Calculated properties

Calculations on lithium strontium germanate (Li$_2$SrGeO$_4$) [No. 121] with r2SCAN yield an effective mass of electrons of 0.47 m₀. Calculations on barium zinc indium phosphide (BaZnInP$_2$) [No. 166] with r2SCAN yield an effective mass of electrons of 0.25 m₀. Calculations on trirutile zinc antimonate with r2SCAN yield an effective mass of electrons of 0.26 m₀. With r2SCAN, we obtain for sodium calcium silver antimonide (Na$_2$Ca$_3$AgSb$_3$) [No. 38] an effective mass of electrons of 0.37 m₀. Calculations on copper gallium sulfide (Cu$_9$Ga$_{13}$S$_{24}$) [No. 81] with r2SCAN yield an effective mass of electrons of 0.23 m₀. Calculations on Mg2AsI [R-3m] with r2SCAN yield an effective mass of electrons of 0.47 m₀. With r²SCAN+rVV10, without spin-orbit coupling, we obtain for ZnGe$_4$S$_5$ [No. 156] an effective mass of electrons of 0.40 m₀. With r2SCAN, we obtain for hexagonal YGaO$_3$ [No. 185] an effective mass of electrons of 0.41 m₀. With r2SCAN, we obtain for LiZnSbO$_4$ [No. 74] an effective mass of electrons of 0.33 m₀. Calculations on AsKP2Zn4 [R-3m, rhombohedral] with PBEsol yield an effective mass of electrons of 0.30 m₀. With r²SCAN+rVV10, we obtain for SbTeI [C2/m] an effective mass of electrons of 0.29 m₀. With r2SCAN, we obtain for LiCaBi intermetallic [No. 62] an effective mass of electrons of 0.48 m₀. Calculations on AcZn3N3 [R-3] with r2SCAN yield an effective mass of electrons of 0.19 m₀. Calculations on mercury(II) bromide (HgBr$_2$) [No. 166] with r²SCAN+D4 yield an effective mass of electrons of 0.29 m₀. With r2SCAN, we obtain for YZnPO [No. 166] an effective mass of electrons of 0.87 m₀. With r2SCAN, we obtain for lutetium copper sulfide (LuCuS$_2$) [No. 156] an effective mass of electrons of 0.75 m₀. Calculations on dolomite-type CaSn(BO$_3$)$_2$ with r2SCAN yield an effective mass of electrons of 0.72 m₀. Calculations on Ga$_2$PSCl [No. 31] with r²SCAN+D4 yield an effective mass of electrons of 0.47 m₀. Calculations on lithium strontium phosphide (Li$_4$SrP$_2$) [No. 166] with r2SCAN yield an effective mass of electrons of 0.46 m₀. Calculations on Lu$_2$CI$_2$ [No. 164] with r²SCAN+rVV10 yield an effective mass of electrons of 0.46 m₀. With r2SCAN, we obtain for CaY2H4O2 [Imm2] an effective mass of electrons of 1.69 m₀. With r2SCAN, we obtain for Mg$_5$CdTe$_2$O$_{12}$ [No. 1] an effective mass of electrons of 0.39 m₀. With r2SCAN, we obtain for ThSeS [No. 131] an effective mass of electrons of 0.90 m₀. With r2SCAN, we obtain for KBiS2 [R-3m] an effective mass of electrons of 0.29 m₀.